Calculated properties

- lone Si ad-atom on Ta(100): r2SCAN+rVV10 (remark: not checked against measurements) adatom adsorption energy, E_ads = E(slab+atom) − E(slab) − E(atom) -7.036 eV